Computed values

compound  space group  system  experiment  method  remark  result
Nb2InC MAX phase  P63/mmc  -  -  revTPSS  -  density of states N(E) averaged over approximately EF ± 0.2 eV 0.439 states/eV per atom
Pt3IrGe2Si2  Pm  +3% biaxial strain in the (010) plane  -  PBEsol  -  density of states N(E) averaged over approximately EF ± 0.2 eV 0.258 states/eV per atom; strain energy 17.31 meV atom⁻¹; average in-plane stress (σxx + σyy)/2 (tensile > 0) 5.957 GPa
Au2In  I4/mmm  -  -  LAK  -  density of states N(E) averaged over approximately EF ± 0.2 eV 0.304 states/eV per atom
AgMo2KC2  P-6m2  -1.5% uniaxial strain along [0001]  -  RPBE  -  density of states N(E) averaged over approximately EF ± 0.2 eV 0.633 states/eV per atom; strain energy 1.761 meV atom⁻¹; uniaxial stress (tension positive) -2.400 GPa
TlAuSeTe  P3m1  at 2 GPa  -  WC  doubtful  density of states N(E) averaged over approximately EF ± 0.2 eV 0.313 states/eV per atom
Pt2Pd2GeSi3  Pm  at 20 GPa  -  PBEsol  -  density of states N(E) averaged over approximately EF ± 0.2 eV 0.221 states/eV per atom
GeSc2Se2Te2  R-3m  -  -  LDA  -  density of states N(E) averaged over approximately EF ± 0.2 eV 0.826 states/eV per atom
Re2ScSiC  Cmcm  -  -  PBE  -  density of states N(E) averaged over approximately EF ± 0.2 eV 0.451 states/eV per atom
ordered Sn0.5Ge0.5  P63/mmc  -  -  PBE  -  density of states N(E) averaged over approximately EF ± 0.2 eV 0.487 states/eV per atom; Fermi-surface average of vF 10.08 10⁵ m/s; ΔE relative to I-4m2 27.98 meV atom⁻¹
VAu4O4  I-42m  +3% uniaxial strain along [001], other dimensions held  -  PBEsol  -  density of states N(E) averaged over approximately EF ± 0.2 eV 0.375 states/eV per atom; strain energy 4.739 meV atom⁻¹; uniaxial stress (tension positive) 3.710 GPa
Fe4N  P-43m  -  Fe4N (Pm-3m): ordered moment = 3 μB (for Fe, corner site)  LDA  -  density of states N(E) averaged over approximately EF ± 0.2 eV 1.063 states/eV per atom; near-EF spin polarization -51.22 %; largest on-site spin moment 2.280 μ_B
CsCl-type ZrRu  -  on the lattice of CuZr  -  PBE  -  density of states N(E) averaged over approximately EF ± 0.2 eV 0.305 states/eV per atom; Fermi-surface average of vF 5.960 10⁵ m/s
NbHfCSn  R3m  at 1 GPa  -  PBEsol  -  density of states N(E) averaged over approximately EF ± 0.2 eV 0.525 states/eV per atom; Fermi-surface average of vF 2.786 10⁵ m/s
L12 Pt3Fe  Pm-3m  -  ordered moment = 3.3 μB (Cu3Au type, for Fe, atomically ordered, neutron diffraction)  LDA  not the ground state  density of states N(E) averaged over approximately EF ± 0.2 eV 1.248 states/eV per atom; Fermi-surface average of vF 2.825 10⁵ m/s; near-EF spin polarization -42.61 %; largest on-site spin moment 3.059 μ_B
CrTi2N3  P-3m1  +1.5% uniaxial strain along [0001]  -  PBE  -  density of states N(E) averaged over approximately EF ± 0.2 eV 0.482 states/eV per atom; near-EF spin polarization 12.26 %; largest on-site spin moment 2.343 μ_B; strain energy 1.995 meV atom⁻¹; uniaxial stress (tension positive) 5.058 GPa
ordered In0.875Ga0.125  Cmmm  +1.5% uniaxial strain along [100], other dimensions held  -  PBE  -  density of states N(E) averaged over approximately EF ± 0.2 eV 0.471 states/eV per atom; uniaxial stress (tension positive) 0.791 GPa
Ge2Al2Te5  P-3m1  at 2 GPa  -  LDA  doubtful  density of states N(E) averaged over approximately EF ± 0.2 eV 0.153 states/eV per atom
CoTiSi  P-62m  -1% uniaxial strain along [1-100]  -  PBEsol  -  density of states N(E) averaged over approximately EF ± 0.2 eV 0.702 states/eV per atom; strain energy 1.010 meV atom⁻¹; uniaxial stress (tension positive) -2.603 GPa
CrTaCN  Pmm2  -  -  PBE  -  density of states N(E) averaged over approximately EF ± 0.2 eV 0.200 states/eV per atom; Fermi-surface average of vF 3.111 10⁵ m/s
ordered Ta0.4Nb0.6P  R-3m  -  -  PBE  doubtful  density of states N(E) averaged over approximately EF ± 0.2 eV 0.689 states/eV per atom
Heusler AlZr2Ti  -  -  -  LDA  not the ground state  density of states N(E) averaged over approximately EF ± 0.2 eV 1.465 states/eV per atom; Fermi-surface average of vF 1.885 10⁵ m/s; near-EF spin polarization 13.95 %; largest on-site spin moment 0.514 μ_B
B5N3As2  Imm2  -  -  r²SCAN  -  density of states N(E) averaged over approximately EF ± 0.2 eV 0.025 states/eV per atom
rock-salt HfC  Fm-3m  -2% biaxial strain in the (001) plane  -  PBE  -  density of states N(E) averaged over approximately EF ± 0.2 eV 0.141 states/eV per atom; strain energy 19.97 meV atom⁻¹; average in-plane stress (σxx + σyy)/2 (tensile > 0) -12.87 GPa
Zr2WHfSi4  Pm  on the lattice of HfWTi2Si4  -  LAK  -  density of states N(E) averaged over approximately EF ± 0.2 eV 0.396 states/eV per atom
TaNb2WC4  Pmm2  -  -  SCAN  -  density of states N(E) averaged over approximately EF ± 0.2 eV 0.588 states/eV per atom
CoNbSi2  P4/mmm  -  -  r²SCAN  -  density of states N(E) averaged over approximately EF ± 0.2 eV 0.650 states/eV per atom; Fermi-surface average of vF 2.807 10⁵ m/s
Hg3Li  P63/mmc  -  -  WC  -  density of states N(E) averaged over approximately EF ± 0.2 eV 0.296 states/eV per atom
AgCuSn  I4mm  at 16 GPa  -  WC  -  density of states N(E) averaged over approximately EF ± 0.2 eV 0.246 states/eV per atom; Fermi-surface average of vF 10.88 10⁵ m/s
Ba2Si3Ge  Imm2  +3% uniaxial strain along [010], other dimensions held  -  optB88-vdW  -  density of states N(E) averaged over approximately EF ± 0.2 eV 0.337 states/eV per atom; strain energy 5.385 meV atom⁻¹; uniaxial stress (tension positive) 2.032 GPa
NaCl-type LuSe  -  -  -  r²SCAN  -  density of states N(E) averaged over approximately EF ± 0.2 eV 0.452 states/eV per atom; Fermi-surface average of vF 9.065 10⁵ m/s
InPt2YP  P4/nmm  at 10 GPa  -  PBEsol  -  density of states N(E) averaged over approximately EF ± 0.2 eV 0.556 states/eV per atom
ordered W0.5Mo0.5Ni  Pmm2  +1.6% biaxial strain in the (100) plane  -  PBEsol  -  density of states N(E) averaged over approximately EF ± 0.2 eV 0.853 states/eV per atom; strain energy 9.478 meV atom⁻¹; average in-plane stress (σxx + σyy)/2 (tensile > 0) 7.601 GPa